formula & space group & system & functional & remark & result \\
\hline
A15 GeNb$_{3}$ & Pm$\bar{3}$n & substitutional lead impurity at the germanium site, 1 in 8 & SCAN+rVV10 & doubtful: it includes the strain energy of another functional's geometry & substitution energy E$_{sub}$ 1.41 eV \\
monoclinic AsS$_{2}$Sc$_{3}$ & C2/m & - & HSE & - & calculated band gap 0.00 eV \\
monoclinic Ca$_{2}$InPt$_{2}$(100) & C2/c & 9.7 Å film & BEEF-vdW & - & DOS within ~0.2 eV of E$_{F}$ 0.515 states/eV per atom \\
TiPd2 & - & (001) film, about 9 Å thick, with Pt for the outermost Pd & r²SCAN & - & DOS within ~0.2 eV of E$_{F}$ 1.072 states/eV per atom \\
Pb5Se4Te & I4/mmm & - & HISS & - & calculated E$_{g}$ (direct) 0.729 eV \\
Zr3NbAl2C2 & P3m1 & - & GGA-PBEsol & - & formation enthalpy -0.68 eV atom⁻¹ \\
tetragonal FeMg$_{2}$Rh$_{4}$Zr & P4/mmm & substitutional tin impurity at the magnesium site (site 1 of 2), 1 in 8 & r²SCAN+rVV10 & - & DOS within ~0.4 eV of E$_{F}$ 0.256 states/eV per atom; spin polarisation of the electronic states near the Fermi level -6.95 %; total spin magnetic moment of the cell 17.99 μB; highest spin moment of any atom 3.535 μB \\
triclinic Ba$_{2}$LaO$_{6}$Ru & P$\bar{1}$ & substitutional zirconium impurity at the lanthanum site, 1 in 4 & r²SCAN & not the ground state & lattice parameter a 6.002 angstrom; unit-cell edge length b 5.982 angstrom; c 5.998 angstrom; average of the 6 shortest interatomic distances from the doping site 2.133 angstrom; relative variation of the volume per atom -2.831 % \\
monoclinic Ag$_{2}$F$_{6}$Mn & C2/m & substitutional oxygen impurity at the fluorine site (site 2 of 2), 8.33% O & GGA-PBEsol & - & total spin magnetic moment of the cell 5 μB; highest spin moment of any atom 2.522 μB \\
rhombohedral ordered Rb$_{2}$S$_{0.5}$Se$_{0.5}$ & R$\bar{3}$m & - & GGA-PBEsol & - & cell volume per atom 39.7 Å³ per atom \\
orthorhombic Ca$_{2}$Ni$_{2}$Zn & Immm & - & HISS & - & DOS within ~0.4 eV of E$_{F}$ 0.339 states/eV per atom \\
tetragonal Al$_{5}$Co$_{2}$Ti & I4/mmm & neutral cobalt antisite on the aluminum site (12-fold site), 32-atom cell & GGA-PBEsol & - & DOS within ~0.4 eV of E$_{F}$ 0.615 states/eV per atom; spin polarisation of the electronic states near the Fermi level -5.48 %; total spin magnetic moment of the cell 1.053 μB; highest spin moment of any atom 1.116 μB \\
tetragonal Cl$_{4}$Cu$_{2}$Zn(101) & I$\bar{4}$2m & 14.2 Å film & HSE & - & average nearest-neighbor distance 2.285 angstrom; slab thickness d between the centres of the outermost atoms 13.45 angstrom; minimum nearest-neighbour distance 2.231 angstrom \\
monoclinic C$_{4}$Mg$_{3}$N$_{8}$Zn & C2 & - & PET-OMat-S (machine-learned potential) & - & formation enthalpy -0.52 eV atom⁻¹ \\
Ag3AsS4 & I-42m & (100) surface, 8.4 Å film & PET-OMat-S+D3(BJ) (machine-learned potential) & - & γ$_{surf}$ 0.53 J/m2 \\
tetragonal In$_{2}$SnTi$_{5}$(100) & I4/mmm & 4.1 Å film & GGA-PBEsol & - & DOS within ~0.2 eV of E$_{F}$ 1.535 states/eV per atom \\
monoclinic ordered CdS$_{0.75}$Se$_{0.25}$ & Pm & neutral sulfur monovacancy (site 3 of 3), 32-atom cell, from the pure elements & rev-vdW-DF2 & doubtful: it includes the strain energy of another functional's geometry & defect formation enthalpy ΔH$_{f}$ 2.72 eV \\
1T-PdSe$_{2}$(11$\bar{2}$0) & P$\bar{3}$m1 & 3.8 Å film & rMGGAC & - & DOS within ~0.2 eV of E$_{F}$ 0.413 states/eV per atom \\
cubic F$_{6}$PdSb(001) & Fm$\bar{3}$m & 12.5 Å film & r²SCAN & - & work function Φ 6.49 eV \\
LaCuOTe & P4/nmm & neutral La vacancy, 32-atom cell, from the pure elements & r²SCAN & - & defect formation enthalpy ΔH$_{f}$ 7.48 eV \\
tetragonal Al$_{2}$CuLiSe$_{4}$ & I$\bar{4}$2m & substitutional germanium impurity at the aluminum site, 1 in 8 & DD-r²SCANH & doubtful & calculated largest gap near E$_{F}$ 0.459 eV; total spin magnetic moment of the cell 0.500 μB; highest spin moment of any atom 0.088 μB \\
tetragonal Mg$_{3}$Y$_{2}$(110) & P4/mmm & 7.9 Å film & r²SCAN+D3(BJ)-ATM & doubtful: it includes the strain energy of another functional's geometry & γ$_{surf}$ 1.06 J/m2 \\
IrSn2 & Fm-3m & Ti substituting for Sn, 1 in 16 & LDA & - & DOS within ~0.4 eV of E$_{F}$ 0.448 states/eV per atom \\
Ti4O5 & I4/m & In substituting for Ti, 1 in 16 & HSE & - & substitution energy E$_{sub}$ 4.48 eV \\